Relaxed structures from a DFT study of these cases, among others:
- the reaction HF(g) → HF(surface, split or whole) on a rearranged form of amorphous Al2O3 with F, after adsorbing 0.9 HF per nm²
- the removal of one surface atom as AlF3(g) on a rearranged form of amorphous Al2O3 with F, after adsorbing 0.9 HF per nm²
- the reaction HF(g) → HF(surface, split or whole) on a rearranged form of amorphous Al2O3 with F, after adsorbing 1.8 HF per nm²
- the removal of one surface atom as AlF3(g) on a rearranged form of amorphous Al2O3 with F, after adsorbing 1.8 HF per nm²
- the removal of one surface atom as H2O(g) on a rearranged form of amorphous Al2O3 with F, after adsorbing 1.8 HF per nm²
- the reaction HF(g) → HF(surface, split or whole) on a rearranged form of amorphous Al2O3 with F, after adsorbing 3.6 HF per nm²
- the removal of one surface atom as AlF3(g) on a rearranged form of amorphous Al2O3 with F, after adsorbing 3.6 HF per nm²
- the removal of one surface atom as H2O(g) on a rearranged form of amorphous Al2O3 with F, after adsorbing 3.6 HF per nm²

They can include metastable forms and reference structures, such as a clean host or a free molecule. Learned potentials proposed many of the starting structures, and made any amorphous part.

The starting surface (Al36F8H6O53), relaxed in r2SCAN+rVV10 with the first 52 atoms held:
103
Lattice="10.3634 0 0 -0.0736 10.699 0 0 0 31" pbc="T T F"
H 0.559 4.656 2
H 9.607 0.713 2.199
H 5.632 10.403 2.731
O 0.467 5.129 2.828
O 9.748 10.666 2.761
H 9.216 6.821 3.071
O 5.081 10.394 3.52
H 5.85 3.325 3.611
H 1.074 0.032 3.696
O 8.667 6.339 3.703
O 9.895 2.857 3.856
O 7.309 9.059 3.923
O 7.394 1.112 4.008
O 5.21 2.731 4.013
O 2.407 3.369 4.13
Al 9.449 4.684 4.081
Al 1.776 5.05 4.104
O 2.843 6.349 4.106
Al 8.641 10.293 4.097
O 1.708 0.529 4.281
Al 1.059 2.227 4.485
Al 5.694 1.061 4.626
O 7.882 4.029 4.639
O 9.609 8.793 4.656
Al 8.473 2.212 4.85
Al 5.698 9.097 4.78
Al 8.071 7.672 4.858
O 3.776 9.044 5.201
Al 3.864 3.176 5.336
O 0.419 4.942 5.326
O 9.387 0.712 5.424
Al 3.141 7.388 5.432
O 4.031 1.361 5.509
O 6.329 7.542 5.528
Al 2.936 10.63 5.5
O 5.972 10.427 5.972
Al 6.879 4.149 6.114
O 0.801 2.328 6.245
O 5.134 4.168 6.174
Al 10.305 8.272 6.16
O 1.593 7.613 6.329
O 9.011 7.104 6.36
O 7.605 2.534 6.503
O 2.728 4.054 6.619
Al 0.226 0.58 6.739
O 4.096 6.629 6.674
Al 0.954 4.024 6.781
O 1.936 10.629 6.955
O 7.274 5.504 7.122
Al 5.875 6.843 7.183
O 9.971 9.604 7.252
Al 4.009 4.947 7.604
Al 8.89 5.942 7.688
Al 5.954 10.184 7.725
O 10.11 4.622 7.919
Al 8.184 1.79 8.005
Al 1.941 7.226 8.037
O 9.887 1.325 8.218
O 6.328 8.403 8.222
F 4.327 3.216 8.423
O 7.227 0.472 8.464
O 2.463 5.641 8.556
O 4.434 10.57 8.645
O 5.208 5.76 8.664
O 0.252 7.439 8.682
Al 2.552 10.398 8.687
O 2.717 8.532 8.895
Al 10.027 9.145 8.902
F 8.257 3.196 9.045
O 2.327 1.41 9.423
O 8.639 5.892 9.494
O 0.86 10.187 9.575
Al 9.735 4.352 9.744
Al 0.464 1.205 9.758
Al 3.582 2.549 9.843
Al 7 8.412 9.931
F 0.506 3.012 10.012
O 8.791 8.556 9.995
Al 2.314 5.363 10.316
Al 5.066 5.812 10.416
Al 9.958 7.015 10.425
Al 4.868 10.671 10.42
O 0.595 5.508 10.535
O 4.88 1.732 10.735
O 3.344 4.048 10.653
O 6.468 6.936 10.748
Al 2.829 8.299 10.672
O 6.487 9.959 10.713
O 9.431 1.135 10.939
O 3.485 6.652 10.881
Al 7.643 5.523 11.051
O 3.615 9.727 11.121
O 6.118 4.513 11.168
F 1.106 7.965 11.152
O 8.778 4.12 11.282
Al 7.922 0.209 11.465
Al 5.816 2.835 11.822
F 8.875 6.656 11.836
O 7.282 1.83 11.989
Al 8.93 2.542 12.005
F 8.342 9.903 12.676
F 5.057 3.03 13.27
F 9.809 2.567 13.391

The starting surface (Al36F8H6O53), relaxed in r2SCAN+rVV10 with the first 52 atoms held:
103
Lattice="10.3634 0 0 -0.0736 10.699 0 0 0 31" pbc="T T F"
H 0.559 4.656 2
H 9.607 0.713 2.199
H 5.632 10.403 2.731
O 0.467 5.129 2.828
O 9.748 10.666 2.761
H 9.216 6.821 3.071
O 5.081 10.394 3.52
H 5.85 3.325 3.611
H 1.074 0.032 3.696
O 8.667 6.339 3.703
O 9.895 2.857 3.856
O 7.309 9.059 3.923
O 7.394 1.112 4.008
O 5.21 2.731 4.013
O 2.407 3.369 4.13
Al 9.449 4.684 4.081
Al 1.776 5.05 4.104
O 2.843 6.349 4.106
Al 8.641 10.293 4.097
O 1.708 0.529 4.281
Al 1.059 2.227 4.485
Al 5.694 1.061 4.626
O 7.882 4.029 4.639
O 9.609 8.793 4.656
Al 8.473 2.212 4.85
Al 5.698 9.097 4.78
Al 8.071 7.672 4.858
O 3.776 9.044 5.201
Al 3.864 3.176 5.336
O 0.419 4.942 5.326
O 9.387 0.712 5.424
Al 3.141 7.388 5.432
O 4.031 1.361 5.509
O 6.329 7.542 5.528
Al 2.936 10.63 5.5
O 5.972 10.427 5.972
Al 6.879 4.149 6.114
O 0.801 2.328 6.245
O 5.134 4.168 6.174
Al 10.305 8.272 6.16
O 1.593 7.613 6.329
O 9.011 7.104 6.36
O 7.605 2.534 6.503
O 2.728 4.054 6.619
Al 0.226 0.58 6.739
O 4.096 6.629 6.674
Al 0.954 4.024 6.781
O 1.936 10.629 6.955
O 7.274 5.504 7.122
Al 5.875 6.843 7.183
O 9.971 9.604 7.252
Al 4.009 4.947 7.604
Al 8.883 5.943 7.691
Al 5.892 10.093 7.684
O 10.067 4.608 7.882
Al 8.13 1.837 8.043
Al 1.979 7.24 8.044
O 9.812 1.27 8.224
O 6.341 8.376 8.21
O 7.02 0.553 8.473
O 2.472 5.629 8.526
O 5.211 5.703 8.652
O 0.297 7.429 8.66
Al 2.604 10.425 8.69
O 4.461 10.549 8.662
Al 10.066 9.136 8.905
O 2.761 8.525 8.984
O 8.05 3.244 9.102
O 2.31 1.423 9.335
O 5.238 2.489 9.311
O 8.613 5.896 9.508
O 0.896 10.179 9.584
Al 0.458 1.202 9.747
Al 9.57 4.26 9.692
F 0.458 3.014 9.891
O 8.832 8.493 9.947
Al 5.753 0.687 9.95
Al 7.043 8.49 9.965
Al 3.63 2.331 10.051
Al 6.652 3.154 10.216
Al 2.252 5.224 10.266
Al 5.1 5.926 10.391
Al 9.964 6.968 10.374
O 0.539 5.433 10.476
O 3.257 3.902 10.553
Al 2.744 8.145 10.729
O 6.595 9.993 10.693
O 6.47 7.036 10.781
O 3.447 6.525 10.862
O 9.53 1.195 11.025
O 6.179 4.644 11.027
F 4.279 1.042 11.066
O 6.836 1.67 11.086
Al 7.679 5.641 11.121
F 1.039 7.877 11.167
O 8.702 4.083 11.366
F 3.404 9.332 11.635
Al 7.943 0.395 11.673
F 8.925 6.682 11.862
Al 9.414 2.636 12.139
F 8.341 9.851 12.672
F 0.523 2.998 12.791
F 8.315 1.764 13.127

The surface at one coverage (Al36F9H7O53), relaxed in r2SCAN+rVV10 with the first 52 atoms held:
105
Lattice="10.3634 0 0 -0.0736 10.699 0 0 0 31" pbc="T T F"
H 0.559 4.656 2
H 9.607 0.713 2.199
H 5.632 10.403 2.731
O 0.467 5.129 2.828
O 9.748 10.666 2.761
H 9.216 6.821 3.071
O 5.081 10.394 3.52
H 5.85 3.325 3.611
H 1.074 0.032 3.696
O 8.667 6.339 3.703
O 9.895 2.857 3.856
O 7.309 9.059 3.923
O 7.394 1.112 4.008
O 5.21 2.731 4.013
O 2.407 3.369 4.13
Al 9.449 4.684 4.081
Al 1.776 5.05 4.104
O 2.843 6.349 4.106
Al 8.641 10.293 4.097
O 1.708 0.529 4.281
Al 1.059 2.227 4.485
Al 5.694 1.061 4.626
O 7.882 4.029 4.639
O 9.609 8.793 4.656
Al 8.473 2.212 4.85
Al 5.698 9.097 4.78
Al 8.071 7.672 4.858
O 3.776 9.044 5.201
Al 3.864 3.176 5.336
O 0.419 4.942 5.326
O 9.387 0.712 5.424
Al 3.141 7.388 5.432
O 4.031 1.361 5.509
O 6.329 7.542 5.528
Al 2.936 10.63 5.5
O 5.972 10.427 5.972
Al 6.879 4.149 6.114
O 0.801 2.328 6.245
O 5.134 4.168 6.174
Al 10.305 8.272 6.16
O 1.593 7.613 6.329
O 9.011 7.104 6.36
O 7.605 2.534 6.503
O 2.728 4.054 6.619
Al 0.226 0.58 6.739
O 4.096 6.629 6.674
Al 0.954 4.024 6.781
O 1.936 10.629 6.955
O 7.274 5.504 7.122
Al 5.875 6.843 7.183
O 9.971 9.604 7.252
Al 4.009 4.947 7.604
Al 8.884 5.95 7.685
Al 5.967 10.164 7.716
O 10.099 4.643 7.894
Al 8.176 1.769 8.012
Al 1.929 7.207 8.029
O 9.889 1.311 8.248
O 6.341 8.397 8.229
F 4.374 3.234 8.413
O 7.232 0.44 8.466
O 2.464 5.628 8.554
O 4.445 10.54 8.62
O 5.207 5.77 8.662
O 0.251 7.449 8.678
Al 2.577 10.362 8.683
O 2.713 8.507 8.877
Al 10.023 9.169 8.911
F 8.282 3.166 9.064
O 2.415 1.414 9.361
O 8.648 5.873 9.496
O 0.87 10.218 9.567
Al 0.627 1.282 9.688
Al 9.757 4.356 9.724
Al 3.634 2.567 9.825
F 0.625 3.098 9.789
Al 7.013 8.438 9.945
O 8.8 8.527 9.991
Al 2.325 5.36 10.315
Al 5.09 5.835 10.412
Al 9.955 7.018 10.41
Al 4.809 10.658 10.396
O 0.607 5.52 10.535
O 4.905 1.725 10.723
O 3.366 4.05 10.652
Al 2.8 8.297 10.657
O 6.497 6.937 10.752
O 6.362 9.879 10.81
O 3.492 6.663 10.879
Al 7.67 5.512 11.045
O 3.471 9.8 11.04
O 6.147 4.512 11.135
O 10.017 1.369 11.224
F 1.087 7.978 11.151
O 8.829 4.093 11.284
H 9.87 0.507 11.668
Al 5.839 2.849 11.792
F 8.891 6.641 11.841
O 7.314 1.822 11.936
Al 8.927 2.556 12.106
Al 7.139 0.051 12.234
F 8.629 10.191 12.472
F 5.104 3.067 13.246
F 5.896 10.565 13.377
F 9.427 2.622 13.668

The surface at one coverage (Al36F10H8O53), relaxed in r2SCAN+rVV10 with the first 52 atoms held:
107
Lattice="10.3634 0 0 -0.0736 10.699 0 0 0 31" pbc="T T F"
H 0.559 4.656 2
H 9.607 0.713 2.199
H 5.632 10.403 2.731
O 0.467 5.129 2.828
O 9.748 10.666 2.761
H 9.216 6.821 3.071
O 5.081 10.394 3.52
H 5.85 3.325 3.611
H 1.074 0.032 3.696
O 8.667 6.339 3.703
O 9.895 2.857 3.856
O 7.309 9.059 3.923
O 7.394 1.112 4.008
O 5.21 2.731 4.013
O 2.407 3.369 4.13
Al 9.449 4.684 4.081
Al 1.776 5.05 4.104
O 2.843 6.349 4.106
Al 8.641 10.293 4.097
O 1.708 0.529 4.281
Al 1.059 2.227 4.485
Al 5.694 1.061 4.626
O 7.882 4.029 4.639
O 9.609 8.793 4.656
Al 8.473 2.212 4.85
Al 5.698 9.097 4.78
Al 8.071 7.672 4.858
O 3.776 9.044 5.201
Al 3.864 3.176 5.336
O 0.419 4.942 5.326
O 9.387 0.712 5.424
Al 3.141 7.388 5.432
O 4.031 1.361 5.509
O 6.329 7.542 5.528
Al 2.936 10.63 5.5
O 5.972 10.427 5.972
Al 6.879 4.149 6.114
O 0.801 2.328 6.245
O 5.134 4.168 6.174
Al 10.305 8.272 6.16
O 1.593 7.613 6.329
O 9.011 7.104 6.36
O 7.605 2.534 6.503
O 2.728 4.054 6.619
Al 0.226 0.58 6.739
O 4.096 6.629 6.674
Al 0.954 4.024 6.781
O 1.936 10.629 6.955
O 7.274 5.504 7.122
Al 5.875 6.843 7.183
O 9.971 9.604 7.252
Al 4.009 4.947 7.604
Al 8.892 5.933 7.693
Al 5.962 10.191 7.716
O 10.098 4.602 7.938
Al 8.217 1.782 8.015
Al 1.942 7.216 8.031
O 6.336 8.424 8.225
O 9.923 1.307 8.252
F 4.362 3.276 8.444
O 7.224 0.478 8.461
O 2.462 5.634 8.561
Al 2.567 10.386 8.637
O 4.44 10.545 8.642
O 5.205 5.8 8.659
O 0.257 7.445 8.684
O 2.75 8.514 8.872
Al 10.032 9.165 8.904
F 8.246 3.171 9.094
O 2.353 1.429 9.243
O 8.61 5.901 9.499
O 0.918 10.154 9.56
Al 0.589 1.182 9.822
Al 3.542 2.557 9.794
Al 9.663 4.313 9.798
Al 7.014 8.488 9.925
O 8.795 8.566 9.987
F 0.347 2.932 10.107
Al 2.28 5.347 10.317
Al 5.064 5.924 10.396
Al 9.935 7.006 10.398
Al 4.818 10.689 10.409
O 0.561 5.491 10.536
F 9.195 0.774 10.636
Al 2.794 8.309 10.645
O 4.839 1.747 10.7
O 3.223 3.984 10.676
O 6.451 7.029 10.759
O 6.44 10.007 10.768
O 3.457 6.66 10.877
Al 7.599 5.611 11.084
O 3.517 9.784 11.123
O 6.038 4.601 11.168
F 1.095 7.964 11.156
O 8.712 4.224 11.344
Al 7.763 0.353 11.559
O 1.242 1.141 11.647
Al 5.669 2.93 11.795
F 8.862 6.74 11.834
H 1.823 0.414 11.908
O 7.205 1.984 11.995
H 0.673 1.446 12.389
Al 8.441 3.123 12.659
F 8.281 10.181 12.824
F 9.797 2.246 13.104
F 4.802 2.995 13.192
F 7.635 4.048 13.775

The surface at one coverage (Al36F12H10O53), relaxed in r2SCAN+rVV10 with the first 52 atoms held:
111
Lattice="10.3634 0 0 -0.0736 10.699 0 0 0 31" pbc="T T F"
H 0.559 4.656 2
H 9.607 0.713 2.199
H 5.632 10.403 2.731
O 0.467 5.129 2.828
O 9.748 10.666 2.761
H 9.216 6.821 3.071
O 5.081 10.394 3.52
H 5.85 3.325 3.611
H 1.074 0.032 3.696
O 8.667 6.339 3.703
O 9.895 2.857 3.856
O 7.309 9.059 3.923
O 7.394 1.112 4.008
O 5.21 2.731 4.013
O 2.407 3.369 4.13
Al 9.449 4.684 4.081
Al 1.776 5.05 4.104
O 2.843 6.349 4.106
Al 8.641 10.293 4.097
O 1.708 0.529 4.281
Al 1.059 2.227 4.485
Al 5.694 1.061 4.626
O 7.882 4.029 4.639
O 9.609 8.793 4.656
Al 8.473 2.212 4.85
Al 5.698 9.097 4.78
Al 8.071 7.672 4.858
O 3.776 9.044 5.201
Al 3.864 3.176 5.336
O 0.419 4.942 5.326
O 9.387 0.712 5.424
Al 3.141 7.388 5.432
O 4.031 1.361 5.509
O 6.329 7.542 5.528
Al 2.936 10.63 5.5
O 5.972 10.427 5.972
Al 6.879 4.149 6.114
O 0.801 2.328 6.245
O 5.134 4.168 6.174
Al 10.305 8.272 6.16
O 1.593 7.613 6.329
O 9.011 7.104 6.36
O 7.605 2.534 6.503
O 2.728 4.054 6.619
Al 0.226 0.58 6.739
O 4.096 6.629 6.674
Al 0.954 4.024 6.781
O 1.936 10.629 6.955
O 7.274 5.504 7.122
Al 5.875 6.843 7.183
O 9.971 9.604 7.252
Al 4.009 4.947 7.604
Al 8.884 5.927 7.684
Al 5.941 10.119 7.68
O 10.092 4.643 7.864
Al 8.193 1.814 8.019
Al 2.023 7.343 8.117
O 6.334 8.397 8.179
O 9.835 1.207 8.282
Al 2.863 10.406 8.505
O 4.664 0.1 8.566
O 7.12 0.535 8.569
F 4.175 3.35 8.6
O 2.524 5.685 8.626
O 5.237 5.792 8.621
O 0.341 7.52 8.771
O 2.809 8.712 8.78
Al 10.002 9.158 8.928
F 8.277 3.205 9.028
O 2.29 1.249 9.273
O 8.653 5.91 9.452
F 0.6 3.122 9.579
Al 0.517 1.302 9.771
Al 9.651 4.372 9.794
Al 3.459 2.382 9.853
Al 6.975 8.299 9.897
O 8.694 8.545 9.898
O 0.606 10.168 9.984
Al 6.08 0.714 10.068
Al 2.227 5.316 10.33
Al 5.26 5.821 10.346
Al 9.83 6.982 10.383
O 0.546 5.516 10.568
O 4.795 1.75 10.712
O 6.111 9.698 10.678
O 2.847 3.72 10.858
O 6.49 6.938 10.859
O 6.068 4.443 11.029
O 3.61 6.262 11.041
O 7.159 1.673 11.09
O 10.045 1.617 11.307
H 3.463 7.194 11.309
O 8.768 4.06 11.365
F 0.59 8.007 11.406
H 5.475 9.43 11.354
Al 1.373 9.588 11.513
Al 7.563 5.444 11.655
F 2.921 8.918 11.71
Al 5.813 2.857 11.831
H 3.334 3.636 11.761
F 2.006 0.595 11.858
F 8.876 6.684 11.854
Al 8.484 2.406 12.02
F 4.377 3.264 12.734
Al 0.484 1.174 12.843
F 0.295 10.068 12.9
O 7.058 2.894 13.138
F 7.134 5.5 13.287
F 9.239 1.606 13.505
H 7.071 3.686 13.697
F 1.407 2.072 13.867

The surface at one coverage (Al36F14H12O53), relaxed in r2SCAN+rVV10 with the first 52 atoms held:
115
Lattice="10.3634 0 0 -0.0736 10.699 0 0 0 31" pbc="T T F"
H 0.559 4.656 2
H 9.607 0.713 2.199
H 5.632 10.403 2.731
O 0.467 5.129 2.828
O 9.748 10.666 2.761
H 9.216 6.821 3.071
O 5.081 10.394 3.52
H 5.85 3.325 3.611
H 1.074 0.032 3.696
O 8.667 6.339 3.703
O 9.895 2.857 3.856
O 7.309 9.059 3.923
O 7.394 1.112 4.008
O 5.21 2.731 4.013
O 2.407 3.369 4.13
Al 9.449 4.684 4.081
Al 1.776 5.05 4.104
O 2.843 6.349 4.106
Al 8.641 10.293 4.097
O 1.708 0.529 4.281
Al 1.059 2.227 4.485
Al 5.694 1.061 4.626
O 7.882 4.029 4.639
O 9.609 8.793 4.656
Al 8.473 2.212 4.85
Al 5.698 9.097 4.78
Al 8.071 7.672 4.858
O 3.776 9.044 5.201
Al 3.864 3.176 5.336
O 0.419 4.942 5.326
O 9.387 0.712 5.424
Al 3.141 7.388 5.432
O 4.031 1.361 5.509
O 6.329 7.542 5.528
Al 2.936 10.63 5.5
O 5.972 10.427 5.972
Al 6.879 4.149 6.114
O 0.801 2.328 6.245
O 5.134 4.168 6.174
Al 10.305 8.272 6.16
O 1.593 7.613 6.329
O 9.011 7.104 6.36
O 7.605 2.534 6.503
O 2.728 4.054 6.619
Al 0.226 0.58 6.739
O 4.096 6.629 6.674
Al 0.954 4.024 6.781
O 1.936 10.629 6.955
O 7.274 5.504 7.122
Al 5.875 6.843 7.183
O 9.971 9.604 7.252
Al 4.009 4.947 7.604
Al 8.865 5.945 7.67
Al 6.001 10.113 7.668
O 10.22 4.846 7.873
Al 1.979 7.261 8.047
Al 8.029 1.843 8.108
O 6.281 8.381 8.192
O 9.798 1.245 8.259
O 3.086 8.627 8.358
O 4.728 0.139 8.543
O 7.339 0.225 8.601
O 5.241 5.822 8.614
Al 2.903 10.481 8.63
F 6.358 2.369 8.723
O 2.563 5.718 8.67
F 4.037 3.506 8.755
O 0.449 7.676 8.843
H 3.856 8.373 8.882
F 8.577 3.311 8.962
Al 9.982 9.302 8.953
O 2.307 1.367 9.206
F 0.779 3.24 9.445
O 8.703 5.968 9.478
Al 0.529 1.39 9.676
Al 9.837 4.432 9.73
Al 6.086 0.924 9.887
Al 6.995 8.507 9.888
O 8.741 8.574 9.937
Al 3.41 2.438 9.979
O 0.621 10.289 9.972
Al 5.272 5.914 10.328
Al 2.294 5.349 10.38
Al 9.96 7.132 10.435
F 3.012 9.83 10.431
O 0.614 5.624 10.583
O 6.554 7.036 10.746
O 6.114 9.871 10.663
O 4.792 1.838 10.783
O 2.751 3.73 11.028
O 6.195 4.59 11.014
Al 7.738 5.565 11.041
O 7.181 1.785 11.088
O 3.68 6.264 11.05
O 10.089 1.824 11.201
O 8.858 4.175 11.271
F 0.751 8.149 11.394
H 5.477 9.676 11.36
Al 1.567 9.795 11.538
Al 5.885 2.961 11.776
F 2.028 0.892 11.855
Al 8.543 2.539 11.893
H 3.291 3.696 11.877
F 8.877 6.715 11.857
H 3.714 6.56 12.075
Al 0.494 1.378 12.759
F 4.561 3.455 12.781
F 2.56 9.209 12.818
F 0.225 10.318 12.752
F 7.171 3.2 13.017
H 3.275 7.922 13.319
F 9.204 1.795 13.395
O 3.813 7.088 13.356
F 1.309 2.341 13.83
H 3.498 6.544 14.084

The surface at one coverage (Al36F14H12O53), relaxed in r2SCAN+rVV10 with the first 52 atoms held:
115
Lattice="10.3634 0 0 -0.0736 10.699 0 0 0 31" pbc="T T F"
H 0.559 4.656 2
H 9.607 0.713 2.199
H 5.632 10.403 2.731
O 0.467 5.129 2.828
O 9.748 10.666 2.761
H 9.216 6.821 3.071
O 5.081 10.394 3.52
H 5.85 3.325 3.611
H 1.074 0.032 3.696
O 8.667 6.339 3.703
O 9.895 2.857 3.856
O 7.309 9.059 3.923
O 7.394 1.112 4.008
O 5.21 2.731 4.013
O 2.407 3.369 4.13
Al 9.449 4.684 4.081
Al 1.776 5.05 4.104
O 2.843 6.349 4.106
Al 8.641 10.293 4.097
O 1.708 0.529 4.281
Al 1.059 2.227 4.485
Al 5.694 1.061 4.626
O 7.882 4.029 4.639
O 9.609 8.793 4.656
Al 8.473 2.212 4.85
Al 5.698 9.097 4.78
Al 8.071 7.672 4.858
O 3.776 9.044 5.201
Al 3.864 3.176 5.336
O 0.419 4.942 5.326
O 9.387 0.712 5.424
Al 3.141 7.388 5.432
O 4.031 1.361 5.509
O 6.329 7.542 5.528
Al 2.936 10.63 5.5
O 5.972 10.427 5.972
Al 6.879 4.149 6.114
O 0.801 2.328 6.245
O 5.134 4.168 6.174
Al 10.305 8.272 6.16
O 1.593 7.613 6.329
O 9.011 7.104 6.36
O 7.605 2.534 6.503
O 2.728 4.054 6.619
Al 0.226 0.58 6.739
O 4.096 6.629 6.674
Al 0.954 4.024 6.781
O 1.936 10.629 6.955
O 7.274 5.504 7.122
Al 5.875 6.843 7.183
O 9.971 9.604 7.252
Al 4.009 4.947 7.604
Al 8.863 5.949 7.698
Al 6.011 10.102 7.661
O 10.199 4.811 7.887
Al 1.975 7.25 8.036
Al 8.032 1.838 8.106
O 6.277 8.37 8.198
O 9.806 1.242 8.265
O 3.063 8.622 8.365
O 4.733 0.141 8.507
O 7.346 0.218 8.591
O 5.226 5.835 8.632
Al 2.901 10.497 8.617
F 6.356 2.358 8.717
F 4.069 3.493 8.712
O 2.56 5.713 8.676
O 0.417 7.636 8.789
H 3.874 8.371 8.825
Al 10.001 9.289 8.945
F 8.561 3.276 9.017
O 2.313 1.401 9.197
F 0.742 3.227 9.537
O 8.681 5.946 9.522
Al 0.547 1.37 9.673
Al 9.786 4.425 9.77
Al 6.077 0.902 9.857
Al 3.429 2.466 9.948
Al 6.999 8.487 9.894
O 8.742 8.582 9.917
O 0.704 10.256 9.925
Al 5.298 5.921 10.346
Al 2.278 5.389 10.388
Al 9.935 7.106 10.385
F 3.106 9.907 10.377
O 0.599 5.607 10.59
O 6.103 9.859 10.647
O 4.783 1.815 10.757
O 6.554 7.045 10.803
O 2.856 3.807 11.001
O 6.156 4.555 11.023
O 7.174 1.756 11.081
O 3.658 6.391 11.052
O 10.106 1.712 11.223
O 8.854 4.133 11.349
Al 7.709 5.565 11.319
F 0.766 8.114 11.285
H 5.415 9.659 11.292
Al 1.679 9.691 11.494
Al 5.871 2.913 11.745
H 3.517 7.142 11.668
F 2.07 0.775 11.915
Al 8.566 2.453 11.878
H 3.361 3.74 11.87
F 8.967 6.789 11.863
F 2.766 8.807 12.498
Al 0.49 1.211 12.775
F 4.577 3.378 12.804
F 0.328 10.142 12.767
F 7.137 3.091 13.066
O 7.244 5.648 13.214
F 9.161 1.628 13.373
H 7.105 4.743 13.556
H 7.906 6.084 13.761
F 1.238 2.164 13.901

The surface at one coverage (Al36F16H14O53), relaxed in r2SCAN+rVV10 with the first 52 atoms held:
119
Lattice="10.3634 0 0 -0.0736 10.699 0 0 0 31" pbc="T T F"
H 0.559 4.656 2
H 9.607 0.713 2.199
H 5.632 10.403 2.731
O 0.467 5.129 2.828
O 9.748 10.666 2.761
H 9.216 6.821 3.071
O 5.081 10.394 3.52
H 5.85 3.325 3.611
H 1.074 0.032 3.696
O 8.667 6.339 3.703
O 9.895 2.857 3.856
O 7.309 9.059 3.923
O 7.394 1.112 4.008
O 5.21 2.731 4.013
O 2.407 3.369 4.13
Al 9.449 4.684 4.081
Al 1.776 5.05 4.104
O 2.843 6.349 4.106
Al 8.641 10.293 4.097
O 1.708 0.529 4.281
Al 1.059 2.227 4.485
Al 5.694 1.061 4.626
O 7.882 4.029 4.639
O 9.609 8.793 4.656
Al 8.473 2.212 4.85
Al 5.698 9.097 4.78
Al 8.071 7.672 4.858
O 3.776 9.044 5.201
Al 3.864 3.176 5.336
O 0.419 4.942 5.326
O 9.387 0.712 5.424
Al 3.141 7.388 5.432
O 4.031 1.361 5.509
O 6.329 7.542 5.528
Al 2.936 10.63 5.5
O 5.972 10.427 5.972
Al 6.879 4.149 6.114
O 0.801 2.328 6.245
O 5.134 4.168 6.174
Al 10.305 8.272 6.16
O 1.593 7.613 6.329
O 9.011 7.104 6.36
O 7.605 2.534 6.503
O 2.728 4.054 6.619
Al 0.226 0.58 6.739
O 4.096 6.629 6.674
Al 0.954 4.024 6.781
O 1.936 10.629 6.955
O 7.274 5.504 7.122
Al 5.875 6.843 7.183
O 9.971 9.604 7.252
Al 4.009 4.947 7.604
Al 8.89 5.927 7.674
Al 5.867 10.223 7.675
O 10.085 4.614 7.877
Al 8.193 1.825 8.021
Al 1.979 7.222 8.098
O 6.254 8.484 8.161
O 9.813 1.169 8.292
O 3.075 8.649 8.306
O 4.62 0.177 8.604
O 7.064 0.61 8.603
O 5.316 5.792 8.587
F 4.171 3.466 8.684
O 2.587 5.678 8.717
O 0.313 7.493 8.709
Al 2.76 10.456 8.712
H 3.797 8.393 8.893
Al 10.041 9.13 8.897
F 8.202 3.189 9.073
O 2.261 1.398 9.337
O 8.58 5.923 9.415
F 0.406 3.016 9.728
O 0.947 10.034 9.689
Al 0.515 1.197 9.78
Al 9.652 4.402 9.784
Al 6.963 8.51 9.809
Al 3.37 2.567 9.936
O 8.686 8.58 9.858
Al 5.962 0.806 10.064
Al 5.566 5.705 10.264
Al 9.701 6.979 10.408
F 2.292 7.522 10.416
O 0.467 5.574 10.507
F 3.264 9.844 10.512
Al 2.234 5.615 10.576
O 4.787 1.964 10.691
O 6.161 9.838 10.704
O 6.293 7.218 10.794
O 2.621 3.817 10.909
F 4.019 5.918 10.985
O 6.285 4.453 11.178
O 9.943 1.17 11.287
O 7.079 1.651 11.29
Al 1.842 9.098 11.281
O 8.944 3.924 11.406
F 0.264 8.202 11.485
H 5.888 9.616 11.612
H 5.883 7.559 11.673
H 2.265 3.461 11.757
Al 8.623 2.252 11.888
Al 5.842 2.853 11.922
F 8.738 6.477 11.875
F 1.571 10.62 12.125
Al 7.719 4.977 12.219
O 2.084 5.894 12.534
F 2.662 8.416 12.681
H 2.307 6.816 12.803
Al 0.463 1.022 12.931
F 1.492 2.382 12.871
H 1.193 5.715 12.856
O 5.348 8.255 12.886
H 4.372 8.285 12.973
F 7.303 3.334 13.086
F 4.733 2.9 13.151
F 6.963 5.868 13.436
F 9.314 1.949 13.467
H 5.715 7.716 13.604
F 0.2 10.644 14.181
